DFT results

## RuCl(CO)2* → Ru(CO)2* + Cl* on Ru/Si-terminated RuSi(110) with the CsCl structure
optB88-vdW//rev-vdW-DF2 results
remark: this method puts whole depositions too far uphill
reaction energy for separately adsorbed reactants and products: 0.33 eV

## α-cristobalite SiO2(101) with 4.9 Q3 silanols (single Si-OH) per nm², reaction O-InMe2* + O3 → O-InMe(CH2-OOOH)* (oxidant's insertion; following O-H* + InMe3 → O-InMe2* + CH4; the grafted In is bonded to one O and one OH of the surface), 1.63 nm² cell
ωB97M-V//r²SCAN+rVV10 results
remark: not checked against measurements
energy of reaction, from isolated reactants to product: -2.12 eV
reaction energy ΔE, separated reactants → product, at the most favorable site found: -2.51 eV

## bare W(110), reaction MeSH → CH3S* + H* (by C-H scission; MeSH = methanethiol), 1.13 nm² cell
rev-vdW-DF2//r²SCAN+rVV10 results
remark: not checked against measurements
ΔE, separated reactants → adsorbed products: -1.99 eV

## Cu(111) (clean surface), reaction Hf(NMe2)4 → C8H23HfN4* + H* (by C-H scission; Hf(NMe2)4 = tetrakis(dimethylamido)hafnium) at a full inhibitor layer of HCOOH (bound by HCOOH → CHO2* + ½ H2; 6.7 per nm²), less one molecule per cell,, 1.48 nm² cell
optB88-vdW//r²SCAN+rVV10 results
remark: not checked against measurements; the inhibitors move aside, over an unknown barrier
ΔE, separated reactants → adsorbed products: -1.94 eV

## dissociation of adsorbed CHNH into CNH* and H* on Al-terminated θ-CuAl2(001)
r²SCAN+rVV10//rev-vdW-DF2 results
remark: not checked against measurements
reaction energy for separately adsorbed reactants and products: 1.13 eV

## reaction Ti(Cp)* → Ti(cyclo[CCHCHCHCH])* + H* on Al-terminated Al3Ti(110)
r²SCAN+rVV10//rev-vdW-DF2 results
remark: this method puts whole depositions too far uphill
reaction energy for separately adsorbed reactants and products: 0.74 eV

## reaction Al(C2H5)(MeCp)* → Al(C2H5)* + (MeCp)* on Al/Sc-terminated Al3Sc(111)
RPBE//rev-vdW-DF2 results
remark: this method puts whole depositions too far uphill
reaction energy for separately adsorbed reactants and products: -0.92 eV

## a-Al2O3 (7.2 OH/nm²), reaction O-H* + MoCl5 → O-MoCl4* + HCl at a full inhibitor layer of 1-octanethiol (bound by OctSH + OH* → C8H17S* + H2O; 4.5 per nm²), less one molecule per cell,, 1.11 nm² cell
HSE06-D3(BJ)//r²SCAN+rVV10 results
remark: not checked against measurements; one patch of a glass that a learned potential made; the slab has a lower form
ΔE_rxn (separated reactants → separated products): 0.44 eV

## otherwise H-covered 2×1 Si(001) under an in-plane strain of +1.5%, reaction Cl* + H* → HCl(g) (recombinative desorption) with one atom from each of two neighbouring top atoms that aren't dimerised (SiH-Cl and SiH-H), 2.44 nm² cell
rev-vdW-DF2//r²SCAN+rVV10 results
remark: not checked against measurements
net reaction energy to the desorbed, separated products: 0.92 eV
surface reaction energy excluding product desorption: 0.78 eV
energy needed to release the adsorbed product into the gas phase: 0.14 eV

## CH2NH2(a) → CH2(a) + NH2(a), CoAl(110), Al/Co termination
r²SCAN+rVV10//rev-vdW-DF2 results
remark: not checked against measurements; the slab's lower magnetic state isn't used
reaction energy for separately adsorbed reactants and products: -0.48 eV

## a-HfO2 (6.7 OH/nm²), reaction O-H* + SiH4 → O-SiH3* + H2, 1.19 nm² cell
ωB97M-V//r²SCAN+rVV10 results
remark: not checked against measurements; one patch of a glass that a learned potential made
ΔE, separated reactants → adsorbed products: -0.50 eV
ΔE_rxn (separated reactants → separated products): -0.38 eV
energy cost of desorbing the volatile by-product: 0.12 eV

## the reaction CoH(PF3)* → Co(PF3)* + H* on Co(0001)
optB88-vdW//rev-vdW-DF2 results
remark: this method puts whole depositions too far uphill; a ligand is bound by another atom than usual; a bond is so stretched that an adsorbate may be little more than its pieces
reaction energy for separately adsorbed reactants and products: -0.16 eV